Calculated properties

Task: estimate the r²SCAN+rVV10 result for Ca3Al2P4 (C2/c).
Answer: LTC in the direction of easiest heat flow at 300 K from the phonon Boltzmann equation at the r2SCAN level 3.58 W m⁻¹ K⁻¹

Task: estimate the r²SCAN+rVV10 result for ordered Ga0.8Al0.2Sb (Imm2).
Answer: LTC in the direction of easiest heat flow at 300 K from the phonon Boltzmann equation at the r2SCAN level 35.52 W m⁻¹ K⁻¹

Task: estimate the r²SCAN+rVV10 result for TlCuTiS3 (Cmc21) (temperature: 300).
Answer: LTC in the direction of easiest heat flow at 300 K from the phonon Boltzmann equation at the r2SCAN level 2.72 W m⁻¹ K⁻¹, isotopically pure average lattice thermal conductivity at 300 K (r2SCAN, BTE) 1.37 W m⁻¹ K⁻¹, proportion of heat-carrying phonon scattering due to four-phonon interactions in an r2SCAN BTE calculation at 300 K 18.0 %, r2SCAN BTE mean free path Λ_50 at 50% thermal conductivity accumulation at 300 K 3.8 nm, lattice thermal conductivity along the a axis at 300 K from the Boltzmann transport equation with r2SCAN 2.72 W m⁻¹ K⁻¹ and BTE-calculated b-direction phonon thermal conductivity κ_ph at 300 K in r2SCAN 0.47 W m⁻¹ K⁻¹

Task: estimate the r2SCAN result for RbCuHfTe3 (P21/m).
Answer: LTC in the direction of easiest heat flow at 300 K from the phonon Boltzmann equation at the r2SCAN level 0.75 W m⁻¹ K⁻¹

Task: estimate the r2SCAN result for CaCdO2 (P4/mmm).
Answer: LTC in the direction of easiest heat flow at 300 K from the phonon Boltzmann equation at the r2SCAN level 12.58 W m⁻¹ K⁻¹ and κ_L(isotopically pure)/κ_L(natural) − 1 (r2SCAN, 300 K) 1.3 %

Q: What does r2SCAN give for Bi3W2SbO12 (P1)?
A: The LTC in the direction of easiest heat flow at 300 K from the phonon Boltzmann equation at the r2SCAN level is 1.64 W m⁻¹ K⁻¹.

Task: estimate the r2SCAN result for YbH2 (ytterbium dihydride) (Pnma).
Answer: LTC in the direction of easiest heat flow at 300 K from the phonon Boltzmann equation at the r2SCAN level 10.41 W m⁻¹ K⁻¹

Q: What does r2SCAN give for CsPd2O3 (R-3m)?
A: The LTC in the direction of easiest heat flow at 300 K from the phonon Boltzmann equation at the r2SCAN level is 8.65 W m⁻¹ K⁻¹.

Task: estimate the r2SCAN result for Mg2InPN4 (Pmn21).
Answer: LTC in the direction of easiest heat flow at 300 K from the phonon Boltzmann equation at the r2SCAN level 33.76 W m⁻¹ K⁻¹ and κ_L(isotopically pure)/κ_L(natural) − 1 (r2SCAN, 300 K) 1.74 %

Task: estimate the r2SCAN result for Y2ScN3 (C2/m) (temperature: 300).
Answer: LTC in the direction of easiest heat flow at 300 K from the phonon Boltzmann equation at the r2SCAN level 9.20 W m⁻¹ K⁻¹, isotopically pure average lattice thermal conductivity at 300 K (r2SCAN, BTE) 9.04 W m⁻¹ K⁻¹, proportion of heat-carrying phonon scattering due to four-phonon interactions in an r2SCAN BTE calculation at 300 K 8.2 %, r2SCAN BTE mean free path Λ_50 at 50% thermal conductivity accumulation at 300 K 47.6 nm, lattice thermal conductivity along the a axis at 300 K from the Boltzmann transport equation with r2SCAN 8.99 W m⁻¹ K⁻¹ and BTE-calculated b-direction phonon thermal conductivity κ_ph at 300 K in r2SCAN 9.10 W m⁻¹ K⁻¹

Task: estimate the r²SCAN+rVV10 result for BaSiN2 (Cmce).
Answer: LTC in the direction of easiest heat flow at 300 K from the phonon Boltzmann equation at the r2SCAN level 10.58 W m⁻¹ K⁻¹

Task: estimate the r2SCAN result for β-sodium gallate.
Answer: LTC in the direction of easiest heat flow at 300 K from the phonon Boltzmann equation at the r2SCAN level 10.52 W m⁻¹ K⁻¹ and κ_L(isotopically pure)/κ_L(natural) − 1 (r2SCAN, 300 K) 0.54 %

Task: estimate the r2SCAN result for U2V2O11 (P21/c).
Answer: LTC in the direction of easiest heat flow at 300 K from the phonon Boltzmann equation at the r2SCAN level 1.68 W m⁻¹ K⁻¹

Q: What does r2SCAN give for NaBaBi (P-62m)?
A: The LTC in the direction of easiest heat flow at 300 K from the phonon Boltzmann equation at the r2SCAN level is 2.17 W m⁻¹ K⁻¹.

Task: estimate the r2SCAN result for Cd6PdO8 (Fm-3m).
Answer: LTC in the direction of easiest heat flow at 300 K from the phonon Boltzmann equation at the r2SCAN level 5.64 W m⁻¹ K⁻¹

Task: estimate the r2SCAN result for sphalerite-type cadmium telluride (temperature: 300).
Answer: LTC in the direction of easiest heat flow at 300 K from the phonon Boltzmann equation at the r2SCAN level 6.14 W m⁻¹ K⁻¹, isotopically pure average lattice thermal conductivity at 300 K (r2SCAN, BTE) 6.27 W m⁻¹ K⁻¹, proportion of heat-carrying phonon scattering due to four-phonon interactions in an r2SCAN BTE calculation at 300 K 29.7 %, r2SCAN BTE mean free path Λ_50 at 50% thermal conductivity accumulation at 300 K 185.2 nm, lattice thermal conductivity along the a axis at 300 K from the Boltzmann transport equation with r2SCAN 6.14 W m⁻¹ K⁻¹ and BTE-calculated b-direction phonon thermal conductivity κ_ph at 300 K in r2SCAN 6.14 W m⁻¹ K⁻¹
Experimentally, it has a thermal conductivity of 0.06 W/(cm K) (298 K, approximate value).

Task: estimate the r2SCAN result for Ag2CdGeS4 (Pna21).
Answer: LTC in the direction of easiest heat flow at 300 K from the phonon Boltzmann equation at the r2SCAN level 0.53 W m⁻¹ K⁻¹, isotopically pure average lattice thermal conductivity at 300 K (r2SCAN, BTE) 0.49 W m⁻¹ K⁻¹, proportion of heat-carrying phonon scattering due to four-phonon interactions in an r2SCAN BTE calculation at 300 K 26.2 %, r2SCAN BTE mean free path Λ_50 at 50% thermal conductivity accumulation at 300 K 26.9 nm, lattice thermal conductivity along the a axis at 300 K from the Boltzmann transport equation with r2SCAN 0.45 W m⁻¹ K⁻¹ and BTE-calculated b-direction phonon thermal conductivity κ_ph at 300 K in r2SCAN 0.49 W m⁻¹ K⁻¹

Task: estimate the r2SCAN result for Al7BN8 (Cm).
Answer: LTC in the direction of easiest heat flow at 300 K from the phonon Boltzmann equation at the r2SCAN level 57.93 W m⁻¹ K⁻¹

Task: estimate the r2SCAN result for YTiSbO6 (P312).
Answer: LTC in the direction of easiest heat flow at 300 K from the phonon Boltzmann equation at the r2SCAN level 9.42 W m⁻¹ K⁻¹

Task: estimate the r2SCAN result for ordered Sc2Se0.5S2.5 (Cm) (temperature: 300).
Answer: LTC in the direction of easiest heat flow at 300 K from the phonon Boltzmann equation at the r2SCAN level 4.83 W m⁻¹ K⁻¹, isotopically pure average lattice thermal conductivity at 300 K (r2SCAN, BTE) 4.50 W m⁻¹ K⁻¹, proportion of heat-carrying phonon scattering due to four-phonon interactions in an r2SCAN BTE calculation at 300 K 3.7 %, r2SCAN BTE mean free path Λ_50 at 50% thermal conductivity accumulation at 300 K 38.8 nm, lattice thermal conductivity along the a axis at 300 K from the Boltzmann transport equation with r2SCAN 4.80 W m⁻¹ K⁻¹ and BTE-calculated b-direction phonon thermal conductivity κ_ph at 300 K in r2SCAN 4.49 W m⁻¹ K⁻¹

Task: estimate the r²SCAN+rVV10 result for ordered Cd0.2Zn0.8Se (I-4) (temperature: 300).
Answer: LTC in the direction of easiest heat flow at 300 K from the phonon Boltzmann equation at the r2SCAN level 8.45 W m⁻¹ K⁻¹, isotopically pure average lattice thermal conductivity at 300 K (r2SCAN, BTE) 8.55 W m⁻¹ K⁻¹, proportion of heat-carrying phonon scattering due to four-phonon interactions in an r2SCAN BTE calculation at 300 K 14.4 %, r2SCAN BTE mean free path Λ_50 at 50% thermal conductivity accumulation at 300 K 202.9 nm, lattice thermal conductivity along the a axis at 300 K from the Boltzmann transport equation with r2SCAN 8.45 W m⁻¹ K⁻¹ and BTE-calculated b-direction phonon thermal conductivity κ_ph at 300 K in r2SCAN 8.45 W m⁻¹ K⁻¹

Q: What does r2SCAN give for Ga2SiTe (P-4m2) (temperature: 300)?
A: The LTC in the direction of easiest heat flow at 300 K from the phonon Boltzmann equation at the r2SCAN level is 18.75 W m⁻¹ K⁻¹, the isotopically pure average lattice thermal conductivity at 300 K (r2SCAN, BTE) is 17.43 W m⁻¹ K⁻¹, the proportion of heat-carrying phonon scattering due to four-phonon interactions in an r2SCAN BTE calculation at 300 K is 10.5 %, the r2SCAN BTE mean free path Λ_50 at 50% thermal conductivity accumulation at 300 K is 92.1 nm, the lattice thermal conductivity along the a axis at 300 K from the Boltzmann transport equation with r2SCAN is 18.75 W m⁻¹ K⁻¹ and the BTE-calculated b-direction phonon thermal conductivity κ_ph at 300 K in r2SCAN is 18.75 W m⁻¹ K⁻¹.

Q: What does r2SCAN give for RaY2F8 (C2/m)?
A: The LTC in the direction of easiest heat flow at 300 K from the phonon Boltzmann equation at the r2SCAN level is 3.43 W m⁻¹ K⁻¹.

Q: What does r²SCAN+rVV10 give for Al2SiO5 (Pnnm) (temperature: 300, grain: 1)?
A: The LTC in the direction of easiest heat flow at 300 K from the phonon Boltzmann equation at the r2SCAN level is 16.51 W m⁻¹ K⁻¹, the isotopically pure average lattice thermal conductivity at 300 K (r2SCAN, BTE) is 13.28 W m⁻¹ K⁻¹, the proportion of heat-carrying phonon scattering due to four-phonon interactions in an r2SCAN BTE calculation at 300 K is 6.3 %, the r2SCAN BTE mean free path Λ_50 at 50% thermal conductivity accumulation at 300 K is 57.5 nm, the lattice thermal conductivity along the a axis at 300 K from the Boltzmann transport equation with r2SCAN is 8.25 W m⁻¹ K⁻¹ and the BTE-calculated b-direction phonon thermal conductivity κ_ph at 300 K in r2SCAN is 14.91 W m⁻¹ K⁻¹.
In experiments on Al2SiO5 (Pnnm), the thermal conductivity is 7.58 W/(m K) (andalusite, 293 K).

Task: estimate the r²SCAN+rVV10 result for Sr5Bi2O2 (P4/mmm).
Answer: LTC in the direction of easiest heat flow at 300 K from the phonon Boltzmann equation at the r2SCAN level 2.61 W m⁻¹ K⁻¹

Q: What does r2SCAN give for Ca3Zr2O7 (Cmc21)?
A: The LTC in the direction of easiest heat flow at 300 K from the phonon Boltzmann equation at the r2SCAN level is 3.82 W m⁻¹ K⁻¹.

Q: What does r2SCAN give for MgCdSe2 (P-4m2) (temperature: 300)?
A: The LTC in the direction of easiest heat flow at 300 K from the phonon Boltzmann equation at the r2SCAN level is 8.05 W m⁻¹ K⁻¹, the isotopically pure average lattice thermal conductivity at 300 K (r2SCAN, BTE) is 7.86 W m⁻¹ K⁻¹, the proportion of heat-carrying phonon scattering due to four-phonon interactions in an r2SCAN BTE calculation at 300 K is 20.0 %, the r2SCAN BTE mean free path Λ_50 at 50% thermal conductivity accumulation at 300 K is 87.1 nm, the lattice thermal conductivity along the a axis at 300 K from the Boltzmann transport equation with r2SCAN is 8.05 W m⁻¹ K⁻¹ and the BTE-calculated b-direction phonon thermal conductivity κ_ph at 300 K in r2SCAN is 8.05 W m⁻¹ K⁻¹.

Q: What does r2SCAN give for ZrCuSiAs-type LaZnAsO (P4/nmm) (temperature: 300)?
A: The LTC in the direction of easiest heat flow at 300 K from the phonon Boltzmann equation at the r2SCAN level is 7.65 W m⁻¹ K⁻¹, the isotopically pure average lattice thermal conductivity at 300 K (r2SCAN, BTE) is 6.21 W m⁻¹ K⁻¹, the proportion of heat-carrying phonon scattering due to four-phonon interactions in an r2SCAN BTE calculation at 300 K is 7.0 %, the r2SCAN BTE mean free path Λ_50 at 50% thermal conductivity accumulation at 300 K is 21.9 nm, the lattice thermal conductivity along the a axis at 300 K from the Boltzmann transport equation with r2SCAN is 7.65 W m⁻¹ K⁻¹ and the BTE-calculated b-direction phonon thermal conductivity κ_ph at 300 K in r2SCAN is 7.65 W m⁻¹ K⁻¹.

Q: What does r2SCAN give for V2SiO5 (P-1) (temperature: 300, grain: 20) (remark: without scattering by spins)?
A: The LTC in the direction of easiest heat flow at 300 K from the phonon Boltzmann equation at the r2SCAN level is 14.62 W m⁻¹ K⁻¹, the isotopically pure average lattice thermal conductivity at 300 K (r2SCAN, BTE) is 13.31 W m⁻¹ K⁻¹, the lattice thermal conductivity along the a axis at 300 K from the Boltzmann transport equation with r2SCAN is 12.31 W m⁻¹ K⁻¹, the BTE-calculated b-direction phonon thermal conductivity κ_ph at 300 K in r2SCAN is 14.34 W m⁻¹ K⁻¹ and the r2SCAN BTE lattice thermal conductivity along c at 300 K is 13.41 W m⁻¹ K⁻¹.

Task: estimate the r²SCAN+rVV10 result for Al10Si2O19 (Pm).
Answer: LTC in the direction of easiest heat flow at 300 K from the phonon Boltzmann equation at the r2SCAN level 34.06 W m⁻¹ K⁻¹

Task: estimate the r2SCAN result for Gd3GaO (Pnma) (temperature: 300) (remark: without scattering by electrons or spins; metallic, and in good metals electrons carry most of the heat; the lattice part leaves out scattering by electrons, so may be too high).
Answer: LTC in the direction of easiest heat flow at 300 K from the phonon Boltzmann equation at the r2SCAN level 2.41 W m⁻¹ K⁻¹, isotopically pure average lattice thermal conductivity at 300 K (r2SCAN, BTE) 2.11 W m⁻¹ K⁻¹, lattice thermal conductivity along the a axis at 300 K from the Boltzmann transport equation with r2SCAN 2.01 W m⁻¹ K⁻¹, BTE-calculated b-direction phonon thermal conductivity κ_ph at 300 K in r2SCAN 2.41 W m⁻¹ K⁻¹ and r2SCAN BTE lattice thermal conductivity along c at 300 K 1.87 W m⁻¹ K⁻¹

Task: estimate the r2SCAN result for BeCdSi2Sb4 (I-4).
Answer: LTC in the direction of easiest heat flow at 300 K from the phonon Boltzmann equation at the r2SCAN level 16.13 W m⁻¹ K⁻¹